ordered MnTe0.5Se0.5 [R-3m] (+1.5% shear deformation between [11-20] and [0001]) was studied in DFT-PBEsol, where its magnetization M equals 0.00 μB/atom.
Within DFT-PBE, HfSnSi2O8 [P3] is found to have a computed direct band gap of 3.345 eV.